Computed values

r2SCAN gives Pt12SnPb3 in Im-3m a mixing energy relative to Pt3Sn and Pt3Pb in the Pm-3m structure of 0.904 meV/atom.